First-principles data

Q: What does r2SCAN+rVV10 give for CsPbPuCl6 (P1, no. 1)?
A: The density of states effective mass for electrons is 18 m_e, the conduction-band effective DOS at room temperature is 1.9e+21 per cm³, the energy of the next same-spin conduction band above the lowest conduction band is 0.05 eV, the exchange splitting between the conduction band minima of the two spin channels is 1.42 eV, the valence-band density-of-states effective mass is 23 m_e and the N$_{v}$ at room temperature is 2.8e+21 per cm³.

Task: estimate the r2SCAN meta-GGA result for Li8TaNb7O24 (R3).
Answer: stiffness matrix element C$_{15}$ 0.2 GPa

Task: estimate the r2SCAN meta-GGA result for Sc$_{3}$Ni$_{8}$Ge (R3m).
Answer: number of electrons in occupied 3d states per Sc atom 2.0, band center ε_3d − E$_{F}$ of occupied Sc states -2.44 eV, number of electrons in occupied 3d states per Ni atom 8.9, band center ε_3d − E$_{F}$ of occupied Ni states -2.05 eV, number of electrons in occupied 4s states per Ge atom 1.5 and band center ε_4s − E$_{F}$ of occupied Ge states -9.21 eV

Task: estimate the r2SCAN meta-GGA result for Mg7InGa5 (Imm2).
Answer: interband contribution to ε$_{2}$ at 3 eV 7.1 and interband contribution to ε$_{2}$ at 5 eV 1.6

Q: What does r2SCAN meta-GGA give for RaPu(PO4)2 (C2/c)?
A: The magnetic moment is 0.3 μ_B/atom.

Q: What does r2SCAN + SOC give for CaO2 (Cmcm)?
A: The E$_{g}$ (r2SCAN+SOC) is 2.91 eV.

Task: estimate the r2SCAN+rVV10 result for K$_{2}$LaPaSe$_{4}$ (P2/m).
Answer: average QTAIM atomic volume of K 21.4 Å^3, average QTAIM atomic volume of La 22.4 Å^3, average QTAIM atomic volume of Pa 23.4 Å^3 and average QTAIM atomic volume of Se 39.1 Å^3

Q: What does r2SCAN+rVV10 give for SnSb (I4mm)?
A: The unscreened free-electron (Drude) plasma energy is 7.01 eV, the unscreened plasma energy (minimum over polarisation directions) is 2.75 eV, the lowest bulk plasmon energy is 14.57 eV, the interband absorption onset energy is 0.68 eV, the Q$_{LSP}$ (−ε′/ε″) at 633 nm is 0.39 and the percentage of solar radiation absorbed by an opaque slab is 33 %.

Task: estimate the r2SCAN meta-GGA result for ordered Hf$_{1.5}$Zr$_{1.5}$Pt$_{2}$ (Pm).
Answer: product of resistivity and electron mean free path along the least favourable axis 19.7 ×10⁻¹⁶ Ω m²

Task: estimate the r2SCAN+rVV10 shifted to the HSE06 gap result for AmO$_{2}$F$_{2}$ (R$\bar{3}$m).
Answer: long-wavelength refractive index 1.77, high-frequency dielectric constant 3.12, RI at 589 nm 1.79, zero-frequency electronic birefringence Δn(0) 0.477, Δn at 589 nm 0.498 and Abbe coefficient 44

Task: estimate the r2SCAN meta-GGA result for ZnTa$_{4}$S$_{8}$ (F$\bar{4}$3m).
Answer: electron band mass 0.89 m_e

Q: What does r2SCAN meta-GGA give for LaPdAsO (P4/nmm)?
A: The intraband plasma frequency is 3.91 eV, the rms band velocity at the Fermi level is 5.48 ×10⁵ m/s, the resistivity–mean free path product (ρλ) is 17.7 ×10⁻¹⁶ Ω m², the lowest plasma frequency ω$_{p}$ is 0.43 eV, the max. plasma freq. is 4.78 eV and the product of bulk resistivity and mean free path (ρ$_{0λ}$) along the optimal axis is 11.9 ×10⁻¹⁶ Ω m².